Simulation summary

Calculations on the reaction In(CH3)3(g) → In(CH3)2* + CH3* (dissociative adsorption; In(CH3)2 goes to the As atom and CH3 to the Ga atom) at two top atoms that surface each other across a trough (bare Ga and bare As) on clean GaAs(110) (1.35 nm² cell) with r2SCAN+rVV10 yield a zero-point vibrational contribution to the energy of reaction, with the separated reactants as the zero of energy and the product as the final state of 0.03 eV.
Calculations on Al3Hf4 (space group P6/mmm, no. 191) (r2SCAN-relaxed structure) with LAK + Boltzmann transport with a constant relaxation time (remark: the same calculation in r2SCAN missed its lab check on Hall coefficients for a constant mean free path; the mean Hall coefficient's sign depends on the scattering that is assumed; so anisotropic that a polycrystal's value can lie far from the mean) yield a weak-field ordinary Hall coefficient at 295 K with the magnetic field along the a axis of 5.34 ×10⁻¹⁰ m³/C, a low-field ordinary Hall coefficient RH at 295 K for B ∥ c of -22.2 ×10⁻¹⁰ m³/C and a direction-averaged ordinary low-field Hall coefficient RH at 295 K (negative for electrons) of -3.82 ×10⁻¹⁰ m³/C.
Calculations on the reaction Rh(Me-amd)(CO)2(g) + NH3(g) → Rh(s) + 3 HCN(g) + 2 CO(g) + 5/2 H2(g) + CH4(g) (Me-amd: N,N'-dimethylacetamidinate) with RPBE//rev-vdW-DF2 (remark: this method missed its lab check, putting depositions too far uphill) yield a reaction energy (electronic) of 5.22 eV, a free energy change of the reaction at 200 °C, 1 bar of each gas of 0.04 eV, a free energy change of the reaction at 300 °C, 1 bar of each gas of -0.85 eV and a free energy change of the reaction at 400 °C, 1 bar of each gas of -1.74 eV.
Calculations on the gas-phase reaction Hf(N(CH3)2)4 → Hf(CH3NCH2)(N(CH3)2)2 + HN(CH3)2 with PBE0-D3(BJ) (remark: not checked against measurements) yield a heat of reaction, ΔH, at 298 K of 247.4 kJ/mol and a reaction entropy change, ΔSr, at 298 K and 1 bar of 170 J/(mol K).
Calculations on the elementary step *HF → *F + *H on the Si-terminated (111) surface of CoSi2 with RPBE//rev-vdW-DF2 yield an activation energy from the adsorbed reactant of 0.48 eV and a saddle-point energy with respect to the gaseous reactant of 0.38 eV.
With binary-encounter-Bethe (BEB) theory on Hartree-Fock orbitals with an ωB97M-V threshold, we obtain for gaseous CoHCl2 (name: dichlorohydridocobalt) (remark: not checked against measurements; Hartree-Fock's electronic state may differ from DFT's) a maximum total ionisation cross section by electron impact of 9.26 Å² and an energy of the electron-impact ionisation cross-section maximum of 76 eV.
Calculations on the reaction [C2F3O2]* + Ru(EtCp)2 → EtCp* + [C2F3O2]Ru(EtCp) (Ru(EtCp)2 = bis(ethylcyclopentadienyl)ruthenium) at a full inhibitor layer of CF3COOH (bound by CF3COOH + NH2* → C2O2F3* + NH3; 3.4 per nm²) on amorphous Si3N4, surface groups: 4.3 NH2/nm² + 4.3 NH/nm² (surface cell area 1.16 nm², p = 10 Pa) with transition-state theory on ωB97M-V//r2SCAN+rVV10 (remark: not checked against measurements; a structure isn't fully relaxed; from a constrained structure, not a true saddle; its edge-sharing tetrahedra may be unusually reactive; one patch of a glass that a learned potential made; other bonds change too; the slab has a lower form; with estimated vibrations) yield a base-10 logarithm of the unimolecular rate constant from the adsorbed state in s⁻¹ at 250 °C of -50.1.
Calculations on arsenopyrite-type RhP2 (space group P21/c) with rev-vdW-DF2 (remark: not checked against measurements) yield a formation enthalpy at 298 K including harmonic vibrational contributions, with solid Rh and black phosphorus as reference states of -0.680 eV per atom.
With PBE0-D3(BJ)/SMD//B3LYP-D4, we obtain for neutral aqueous hydrolysis of Si(OSiH3)2(OCH3)–OSiH3 (a cluster mimicking SiO2) at the Si–O bond (in neat water with 3 additional explicit waters, associative route) (remark: this method missed its lab check; the change with temperature is unreliable) a decadic logarithm of the Eyring–Polanyi rate per bond in s⁻¹ at 80 °C in neat water of -1.1 and a decadic logarithm of the Eyring–Polanyi rate per bond in s⁻¹ at 160 °C in neat water of -0.4.
With PBE0-D3(BJ) on r2SCAN+rVV10 geometries, we obtain for one H2O molecule in a-SiO2 after densification (at the migration bottleneck of one glass model, inside a ring with 7 Si and 7 O members, centred 2.16 Å from the nearest atom before gas insertion, tightest contact 1.87 Å from guest H to host O) (remark: not checked against measurements; the glass is a bond-switching model; a lower path may be missing) an Ea for permeation (highest transition state on the easiest route through the glass vs. the free gas) of 0.81 eV and a diffusion barrier (highest point on the lowest-barrier path through the glass, relative to the lowest-energy site) of 1.16 eV.
Calculations on a substrate-free HfO2 film with a thickness of 6 cation layers, cut parallel to the (001) plane of the polar Pca21 crystal (c polar, 52 Å² 1×2 cell, 2 × (OH⁻ on the P+ surface, H⁺ on the P− surface), 2 Al replacing Hf in the outermost cation layer at P+, 1 oxygen vacancy per cell) with r2SCAN on r2SCAN+rVV10 geometries (remark: not checked against measurements; includes a lasting rearrangement of the host; sensitive to the arrangement of H) yield a Δ[E_vac(+P face) − E_vac(−P face)] on doping of -0.96 eV.
Calculations on gaseous Mn(CO)2⁻ (triplet, anion of: dicarbonylmanganese) with B2GP-PLYP-D3(BJ)//ωB97X-D3(BJ) (remark: the quintet is spin-contaminated, so the true gap may differ much; a ground state's spin is unsure) yield a quintet–triplet electronic energy gap (EQ − ET) of 0.05 eV.
Calculations on N on O's site in amorphous In-Zn oxide (In:Zn = 1:5) (charge +1, as N bonded to an O, with O bonded to Zn at 2.07 Å, In at 2.16 Å, and N bonded to Zn at 1.88 Å, Zn at 1.94 Å, Zn at 1.97 Å) with r2SCAN (remark: a learned potential made the glass) yield an O-N bond length of 1.518 Å, a highest harmonic wavenumber of the defect with the host atoms frozen of 767 1/cm, a net Bader charge of that oxygen atom of -0.87 e and a net Bader charge of that nitrogen atom of -0.87 e.
With optB88-vdW//rev-vdW-DF2, we obtain for BH2N(C(CH3)(NCH3))(CH3)* → BHN(C(CH3)(NCH3))(CH3)* + H* on the Ni(111) surface (remark: the same calculation in rev-vdW-DF2 missed its lab check) an activation energy from the adsorbed reactant of 0.24 eV and a saddle-point energy with respect to the gaseous reactant of -2.06 eV.
With transition-state theory on PBE0-D3(BJ), we obtain for the gas-phase reaction HfEt4 + H2O → HfEt3(OH) + C2H6 (remark: not checked against measurements; the reactants first form a complex; the barrier from the reactants' complex may be much higher) a log10 of the rate per molecule in s⁻¹ at a co-reactant partial pressure of 100 Pa and 200 °C of 3.3, a log10 of the rate per molecule in s⁻¹ at a co-reactant partial pressure of 100 Pa and 300 °C of 3.0 and a log10 of the rate per molecule in s⁻¹ at a co-reactant partial pressure of 100 Pa and 400 °C of 2.8.
Calculations on the gas-phase reaction MoCl5 + HOSiH2OSiH2OH → Mo(OSiH2OSiH2OH)Cl4 + HCl (path: proton relay through the neighboring OH; second reactant: a molecular model of a pair of neighbouring silanols; surface modeled: silica) with transition-state theory with Eckart tunneling on PW6B95-D3(BJ)//ωB97X-D3(BJ) (remark: not checked against measurements; the direct proton transfer may be lower; overstated, as the saddle lies below the reactants) yield a log10 of the high-pressure-limit rate constant (cm³ molecule⁻¹ s⁻¹) at 100 °C of -15.7, a log10 of the high-pressure-limit rate constant (cm³ molecule⁻¹ s⁻¹) at 200 °C of -16.0, a log10 of the high-pressure-limit rate constant (cm³ molecule⁻¹ s⁻¹) at 300 °C of -16.2 and a log10 of the high-pressure-limit rate constant (cm³ molecule⁻¹ s⁻¹) at 400 °C of -16.3.